With DFT-HSE06, we obtain for a neutral In-on-Sn antisite in SnIn$_{2}$Te [I$\bar{4}$2d, tetragonal] (32-atom cell) a theoretical electronic gap between occupied and empty levels of 0.000 eV and a largest local magnetic moment (spin contribution) of 0.114 Bohr magnetons.
With HISS, we obtain for SnAg$_{2}$MgSe$_{4}$ [I$\bar{4}$2m, tetragonal] a theoretical electronic gap between occupied and empty levels of 1.547 eV.
Calculations on Ge substituting for Bi in LaBiO4 [P21/c] (1 in 4) with r2SCANh yield a theoretical electronic gap between occupied and empty levels of 1.961 eV, a total spin magnetic moment of the cell of 1 Bohr magnetons and a largest local magnetic moment (spin contribution) of 0.756 Bohr magnetons.
With DFT (LDA), we obtain for N on the As site in Ga$_{4}$PAs$_{2}$Sb [P$\bar{4}$2m, tetragonal] (1 in 8) (remark: doubtful: the k-points may have missed a band edge, or a crossing of bands) a theoretical electronic gap between occupied and empty levels of 0.041 eV.
Calculations on Sn3Ge3S2Te4 [Cm] with DFT-HSE06 yield a theoretical electronic gap between occupied and empty levels of 0.080 eV.
Calculations on ordered GaAs$_{0.75}$Sb$_{0.25}$ [P1, triclinic] with DFT-PBEsol yield a theoretical electronic gap between occupied and empty levels of 0.000 eV.
Calculations on Si on the N site (site 3 of 3) in HgKC$_{3}$N$_{3}$S$_{3}$ [P2$_{1}$/m, monoclinic] (16.7% Si) with LDA+SOC (remark: doubtful: the cell isn't fully relaxed) yield a theoretical electronic gap between occupied and empty levels of 0.000 eV.
With DFT-PBEsol, we obtain for Ga$_{2}$In$_{6}$As$_{7}$Sb [Cm, monoclinic] a theoretical electronic gap between occupied and empty levels of 0.000 eV.
With DFT-HSE06, we obtain for the neutral Si self-interstitial in Si$_{13}$C [Imm2, orthorhombic] (28-atom cell) a theoretical electronic gap between occupied and empty levels of 0.000 eV.
With M08-SO, we obtain for Bi on the Mg site in wolframite-type magnesium wolframate [P2/c, monoclinic] (1 in 4) a theoretical electronic gap between occupied and empty levels of 3.420 eV, a total spin magnetic moment of the cell of 1 Bohr magnetons and a largest local magnetic moment (spin contribution) of 0.739 Bohr magnetons.
Calculations on a neutral Sb-on-In antisite (site 6 of 6) in In$_{6}$P$_{2}$AsSb$_{3}$ [Pm, monoclinic] (24-atom cell) with DFT-HSE06 yield a theoretical electronic gap between occupied and empty levels of 0.000 eV.
With vdW-DF3-opt2, we obtain for a neutral interstitial H atom in Sn$_{2}$ZnCa$_{4}$ [R$\bar{3}$m, rhombohedral] (28-atom cell) a theoretical electronic gap between occupied and empty levels of 0.000 eV.
Calculations on I on the Te site (next to 3 Ge and 3 Sb) in GeSb$_{2}$Se$_{2}$Te$_{2}$ [Cm, monoclinic] (1 in 12) with r2SCAN+rVV10 yield a theoretical electronic gap between occupied and empty levels of 0.000 eV.
Calculations on Ru on the Y site (site 1 of 2) in cubic yttrium sesquioxide (1 in 16) with DFT-HSE06 yield a theoretical electronic gap between occupied and empty levels of 2.477 eV, a total spin magnetic moment of the cell of 1 Bohr magnetons and a largest local magnetic moment (spin contribution) of 0.886 Bohr magnetons.
Calculations on Al on the Si site (site 1 of 4) in Ge$_{5}$Si$_{7}$ [P$\bar{4}$m2, tetragonal] (1 in 28) with GFN1-xTB (tight binding) yield a theoretical electronic gap between occupied and empty levels of 0.000 eV.
With HSE03, we obtain for Co on the Mn site in MnPS$_{3}$ (manganese thiophosphate) [C2/m, monoclinic] (1 in 6) a theoretical electronic gap between occupied and empty levels of 2.408 eV, a total spin magnetic moment of the cell of 2 Bohr magnetons and a largest local magnetic moment (spin contribution) of 4.452 Bohr magnetons.
Calculations on a neutral O vacancy (next to 3 Mg and 1 Pd) in PdMg$_{2}$O$_{4}$ [Imma, orthorhombic] (56-atom cell) with RS-DDH yield a theoretical electronic gap between occupied and empty levels of 1.516 eV.
With HISS, we obtain for a neutral Sn-on-Si antisite (site 1 of 3) in ordered Sn$_{0.4375}$Ge$_{0.375}$Si$_{0.1875}$ [Pm, monoclinic] (32-atom cell) a theoretical electronic gap between occupied and empty levels of 0.000 eV.
With DFT-HSE06, we obtain for a neutral Ta-on-P antisite (site 2 of 2) in ordered Ta$_{0.5}$Nb$_{0.5}$P [Pc, monoclinic] (32-atom cell) a theoretical electronic gap between occupied and empty levels of 0.000 eV.
With DFT-PBEsol, we obtain for Pb on the In site (next to 4 As) in In$_{6}$PAs$_{3}$Sb$_{2}$ [P$\bar{4}$m2, tetragonal] (1 in 12) a theoretical electronic gap between occupied and empty levels of 0.000 eV.
Calculations on Fe substituting for Ge in Sr2GeO4 [P21/c] (1 in 4) with DD-r2SCANH yield a theoretical electronic gap between occupied and empty levels of 3.200 eV, a total spin magnetic moment of the cell of 4 Bohr magnetons and a largest local magnetic moment (spin contribution) of 3.434 Bohr magnetons.
Calculations on Re on the In site (site 1 of 2) in epsilon-indium(II) selenide (25% Re) with vdW-DF-cx yield a theoretical electronic gap between occupied and empty levels of 0.000 eV.
Calculations on a neutral Ge-on-Be antisite in AcBeGeH [P3m1, trigonal] (36-atom cell) with DFT-r2SCAN yield a theoretical electronic gap between occupied and empty levels of 0.000 eV.
Calculations on H on the O site in Bi$_{2}$Sr$_{4}$O [P2$_{1}$/m, monoclinic] (1 in 4) with rVV10 yield a theoretical electronic gap between occupied and empty levels of 0.000 eV.